Simulation summary

Crystal, Case, Method, Remark, Result
non-crystalline Ga-Zn oxide of metal composition Ga:Zn = 5:1, "Ga atom (bonded to 5 O at 1.81 to 2.11 Å), defect-free, melt-quenched sample 8", r2SCAN with semicore states, such values missed their lab check; a learned potential made the glass, NQCC C_Q for Ga-71 -21.8 MHz
non-crystalline In-Ga oxide of metal composition In:Ga = 1:5, "Ga atom (bonded to 4 O; 2.12 Å from the defect) at an O vacancy (charge +2; the missing O was bonded to 1 In and 2 Ga; nearest metals Ga at 2.1 Å, Ga at 2.3 Å, In at 2.4 Å, Ga at 3.1 Å and Ga at 3.2 Å)", LAK on r2SCAN geometries, such values missed their lab check; a learned potential made the glass; includes a lasting rearrangement of the glass, NQCC C_Q for Ga-71 29.5 MHz
non-crystalline Ga-Zn oxide of metal composition Ga:Zn = 2:1, "Ga atom (bonded to 4 O; 3.95 Å from the defect) at interstitial H (charge -1; as a hydroxyl; nearest metals Ga at 2.5 Å, Zn at 2.5 Å, Ga at 2.5 Å, Ga at 2.7 Å and Ga at 2.8 Å)", LAK on r2SCAN geometries, such values missed their lab check; a learned potential made the glass; metals trap two of the electrons, NQCC C_Q for Ga-71 11.7 MHz
amorphous indium gallium zinc oxide with an atomic ratio of In:Ga:Zn = 3:1:1, "Ga atom (with a share of the trapped electrons; neighbours O at 1.83, 1.86 and 1.86 Å; nearest metal In at 2.76 Å; 1.73 Å from the defect) at an O vacancy (charge 0; the missing O was bonded to 2 In and 1 Ga; nearest metals In at 1.6 Å, Ga at 1.7 Å, In at 2.2 Å, In at 3.1 Å and Zn at 3.5 Å)", r2SCAN, such values missed their lab check; a learned potential made the glass, NQCC C_Q for Ga-71 11.8 MHz; asymmetry parameter of the nuclear quadrupole interaction 0.32
non-crystalline Ga-Zn oxide of metal composition Ga:Zn = 1:1, "Ga atom (bonded to 4 O at 1.83 to 1.86 Å) (the lower in coupling of 2 such), defect-free, melt-quenched sample 6", LAK on r2SCAN geometries, such values missed their lab check; a learned potential made the glass, NQCC C_Q for Ga-71 -8.7 MHz
amorphous indium gallium zinc oxide with an atomic ratio of In:Ga:Zn = 1:2:1, "Ga atom (bonded to 4 O; 3.07 Å from the defect) at interstitial H (charge -1; as H on metal; nearest metals Zn at 1.6 Å, Ga at 1.9 Å, Ga at 3.0 Å, Ga at 3.1 Å and Ga at 3.2 Å)", r2SCAN, such values missed their lab check; a learned potential made the glass; usually not the lowest form at this charge, NQCC C_Q for Ga-71 22.8 MHz; asymmetry parameter of the nuclear quadrupole interaction 0.14
amorphous-phase Ga₂O₃, "Ga atom (bonded to 4 O; to 5 O without the defect; 2.29 Å from the defect) at an O vacancy holding one H (charge +1; as H on metal; the missing O was bonded to 3 Ga; nearest metals Ga at 1.7 Å, Ga at 1.9 Å, Ga at 2.3 Å, Ga at 3.0 Å and Ga at 3.7 Å)", LAK on r2SCAN geometries, such values missed their lab check; a learned potential made the glass, NQCC C_Q for Ga-71 11.6 MHz
non-crystalline In-Ga oxide of metal composition In:Ga = 1:1, "Ga atom (bonded to 5 O; 3.47 Å from the defect) at an O vacancy (charge 0; the missing O was bonded to 3 In and 1 Ga; nearest metals Ga at 1.5 Å, In at 2.0 Å, In at 2.4 Å, In at 2.5 Å and Ga at 3.5 Å)", HSE06 on r2SCAN geometries, such values missed their lab check; a learned potential made the glass, NQCC C_Q for Ga-71 -11.8 MHz
amorphous indium gallium zinc oxide with an atomic ratio of In:Ga:Zn = 2:3:1, "Ga atom (bonded to 4 O at 1.81 to 1.86 Å), defect-free, melt-quenched sample 3", r2SCAN with semicore states, such values missed their lab check; a learned potential made the glass, NQCC C_Q for Ga-71 25.5 MHz
amorphous In-Ga oxide (In:Ga = 1:2), "Ga atom (bonded to 5 O; 2.56 Å from the defect) at an O vacancy holding one H (charge -1; as H on metal; the missing O was bonded to 1 In and 2 Ga; nearest metals Ga at 1.5 Å, In at 1.6 Å, Ga at 2.3 Å, Ga at 3.3 Å and In at 3.4 Å)", LAK on r2SCAN geometries, "such values missed their lab check; a learned potential made the glass; metals trap two of the electrons, and in HSE06 such forms are almost never as stable as charge +1", NQCC C_Q for Ga-71 -13.3 MHz
amorphous indium gallium zinc oxide with an atomic ratio of In:Ga:Zn = 2:1:2, "Ga atom (bonded to 5 O; 3.40 Å from the defect) at an O vacancy holding one H (charge -1; as H on metal; the missing O was bonded to 2 In and 2 Zn; nearest metals In at 2.0 Å, Zn at 2.0 Å, In at 2.1 Å, Zn at 2.3 Å and Ga at 3.4 Å)", r2SCAN, "such values missed their lab check; a learned potential made the glass; it may ionize in a larger cell; metals trap two of the electrons, and in HSE06 such forms are almost never as stable as charge +1", NQCC C_Q for Ga-71 -14.8 MHz; asymmetry parameter of the nuclear quadrupole interaction 0.56
non-crystalline In-Ga oxide of metal composition In:Ga = 2:1, "Ga atom (bonded to 4 O; 3.53 Å from the defect) at interstitial H (charge -1; as H on metal; nearest metals In at 1.8 Å, In at 2.0 Å, In at 3.0 Å, In at 3.4 Å and Ga at 3.5 Å)", r2SCAN, such values missed their lab check; a learned potential made the glass; usually not the lowest form at this charge; includes a lasting rearrangement of the glass, NQCC C_Q for Ga-71 -12.8 MHz; asymmetry parameter of the nuclear quadrupole interaction 0.86
amorphous indium gallium zinc oxide with an atomic ratio of In:Ga:Zn = 1:4:1, "Ga atom (bonded to 5 O; 3.12 Å from the defect) at interstitial H (charge -1; as a hydroxyl; nearest metals Zn at 2.4 Å, Ga at 2.5 Å, Zn at 2.6 Å, Ga at 2.6 Å and In at 3.1 Å)", HSE06 on r2SCAN geometries, "such values missed their lab check; a learned potential made the glass; metals trap two of the electrons, and in HSE06 such forms are almost never as stable as charge +1; includes a lasting rearrangement of the glass", NQCC C_Q for Ga-71 -13.5 MHz
amorphous indium gallium zinc oxide with an atomic ratio of In:Ga:Zn = 1:3:2, "Ga atom (bonded to 4 O; to 5 O without the defect; 1.99 Å from the defect) at an O vacancy (charge +2; the missing O was bonded to 1 In, 1 Ga and 2 Zn; nearest metals Ga at 2.0 Å, Zn at 2.1 Å, Zn at 2.5 Å, In at 2.7 Å and Ga at 3.5 Å)", HSE06 on r2SCAN geometries, such values missed their lab check; a learned potential made the glass; includes a lasting rearrangement of the glass, NQCC C_Q for Ga-71 -17.9 MHz